Simulation summary

According to PBE, HfNbGe2Si2 (C2) (+1% uniaxial strain along [010], other dimensions held) has a density of states within about 0.2 eV of the Fermi energy of 0.294 states/eV per atom, a strain-induced change in total energy of 1.223 meV/atom and a uniaxial normal stress (compression negative) of 2.455 GPa.